[DFT (PBEsol)] BeGaAlSe4 (I-4), biaxially strained by -0.8% in the (001) plane: frequency of the lowest Γ-point optical mode (negative values denote imaginary frequencies) = 90.77 cm⁻¹
[DFT (r2SCAN)] In4P3Sb (Amm2): frequency of the lowest Γ-point optical mode (negative values denote imaginary frequencies) = 37.56 cm⁻¹
[DFT (PBEsol)] IrPt4Al5 (P4/m): frequency of the lowest Γ-point optical mode (negative values denote imaginary frequencies) = 18.76 cm⁻¹
[GFN1-xTB (tight binding)] Ga2Al2As3Bi (Fmm2): frequency of the lowest Γ-point optical mode (negative values denote imaginary frequencies) = 33.61 cm⁻¹
[MACE-MPA-0 (machine-learned potential)] ZnSnTeO6 (P312): frequency of the lowest Γ-point optical mode (negative values denote imaginary frequencies) = 99.87 cm⁻¹
[HSE12s+SOC] SrCu2Te2 (I4/mmm), uniaxial strain ε = +1.2% along [100]: frequency of the lowest Γ-point optical mode (negative values denote imaginary frequencies) = 48.44 cm⁻¹
[DFT (r2SCAN)] Sn3Si7 (I-4m2), -1.5% biaxial strain in the (001) plane: frequency of the lowest Γ-point optical mode (negative values denote imaginary frequencies) = 34.94 cm⁻¹
[DFT (r2SCAN)] BaSrCa2O2S2 (P3m1): frequency of the lowest Γ-point optical mode (negative values denote imaginary frequencies) = 53.89 cm⁻¹
[hybrid DFT (HSE06)] CdHgS2 (I-42d), biaxially strained by +1.5% in the (100) plane: frequency of the lowest Γ-point optical mode (negative values denote imaginary frequencies) = 35.05 cm⁻¹
[DFT (PBEsol)] B20 RuGe (P213), +1% uniaxial strain along [110]: frequency of the lowest Γ-point optical mode (negative values denote imaginary frequencies) = 116.0 cm⁻¹
[DFT (LDA)] GaTeCl (P2_1/m): frequency of the lowest Γ-point optical mode (negative values denote imaginary frequencies) = 54.25 cm⁻¹
[DFT (r2SCAN)] IrRhPt10 (I4/mmm), +1.5% biaxial strain in the (001) plane: frequency of the lowest Γ-point optical mode (negative values denote imaginary frequencies) = 51.79 cm⁻¹
[rVV10] CrAlSe3 (Cmc2_1): frequency of the lowest Γ-point optical mode (negative values denote imaginary frequencies) = 54.33 cm⁻¹
[MACE-MPA-0 (machine-learned potential)] CuNiSn (P4/nmm): frequency of the lowest Γ-point optical mode (negative values denote imaginary frequencies) = 78.09 cm⁻¹
[DFT (r2SCAN)] MnInAl2 (I4/mmm): frequency of the lowest Γ-point optical mode (negative values denote imaginary frequencies) = 114.6 cm⁻¹
[vdW-DF-C09] BaSrCdMoO6 (F-43m): frequency of the lowest Γ-point optical mode (negative values denote imaginary frequencies) = -162.9 cm⁻¹
[SevenNet-l3i5 (machine-learned potential)] Co2RhNi3Cd6 (Immm): frequency of the lowest Γ-point optical mode (negative values denote imaginary frequencies) = 49.81 cm⁻¹
[DFT (PBEsol)] Hf2TaN (Cmmm): frequency of the lowest Γ-point optical mode (negative values denote imaginary frequencies) = 117.3 cm⁻¹
[DFT (PBEsol)] NaTaN2 (R-3m) (remark: doubtful): frequency of the lowest Γ-point optical mode (negative values denote imaginary frequencies) = 59.51 cm⁻¹, mean linear thermal expansivity at 300 K = 16.67 ppm/°C
[hybrid DFT (HSE06)] MgCd4S5 (R3m), biaxially strained by -1.2% in the (11-20) plane: frequency of the lowest Γ-point optical mode (negative values denote imaginary frequencies) = 30.79 cm⁻¹
[DFT (r2SCAN)] KGaSi (P6_3/mmc): frequency of the lowest Γ-point optical mode (negative values denote imaginary frequencies) = 40.42 cm⁻¹, direction-averaged lattice contribution to the thermal conductivity at 300 K = 8.875 W m⁻¹ K⁻¹, κL perpendicular to c at 300 K = 12.14 W m⁻¹ K⁻¹, lattice contribution to the c-axis thermal conductivity at 300 K = 2.343 W m⁻¹ K⁻¹, average κL at 300 K (isotopically pure) = 9.473 W m⁻¹ K⁻¹
[rev-vdW-DF2] AgAu2TeSe3I (Cm), uniaxial strain ε = +3% along [001] (remark: doubtful: it relaxed to a cell whose proportions differ from the given one's by over 8%): frequency of the lowest Γ-point optical mode (negative values denote imaginary frequencies) = 14.99 cm⁻¹
[DFT (PBEsol)] Cu2CaGeS2Te2 (Fmm2): frequency of the lowest Γ-point optical mode (negative values denote imaginary frequencies) = 57.68 cm⁻¹
[DFT (PBEsol)] BaNi2P2 (I4/mmm), at 1.5 GPa: frequency of the lowest Γ-point optical mode (negative values denote imaginary frequencies) = 106.5 cm⁻¹
[rev-vdW-DF2] W4Rh (I4/m): frequency of the lowest Γ-point optical mode (negative values denote imaginary frequencies) = 108.1 cm⁻¹
[EAM (force field)] Ta2W2Ti (I4mm): frequency of the lowest Γ-point optical mode (negative values denote imaginary frequencies) = 95.18 cm⁻¹
[DFT (PBEsol)] NiAgCu3 (Imm2), (001) biaxial strain, ε∥ = +3%, ε⊥ = 0: frequency of the lowest Γ-point optical mode (negative values denote imaginary frequencies) = 91.12 cm⁻¹
[vdW-DF2] CaMg2Ag2 (I4/mmm), biaxially strained by +2% in the (100) plane: frequency of the lowest Γ-point optical mode (negative values denote imaginary frequencies) = 65.28 cm⁻¹
[GFN1-xTB (tight binding)] InGa2BN4 (R3m): frequency of the lowest Γ-point optical mode (negative values denote imaginary frequencies) = 58.04 cm⁻¹
[DFT (r2SCAN)] Al3PAs2 (I-4m2), at 2 gigapascals: frequency of the lowest Γ-point optical mode (negative values denote imaginary frequencies) = 97.98 cm⁻¹, direction-averaged lattice contribution to the thermal conductivity at 300 K = 60.80 W m⁻¹ K⁻¹, κL perpendicular to c at 300 K = 66.40 W m⁻¹ K⁻¹, average κL at 300 K (isotopically pure) = 60.80 W m⁻¹ K⁻¹
[DFT (r2SCAN)] CoNi3Cu2Sn2 (Fmmm), at 3 gigapascals: frequency of the lowest Γ-point optical mode (negative values denote imaginary frequencies) = 75.49 cm⁻¹
[DFT (r2SCAN)] wurtzite cadmium sulfide, uniaxial strain ε = -1.5% along [1-100]: frequency of the lowest Γ-point optical mode (negative values denote imaginary frequencies) = 41.27 cm⁻¹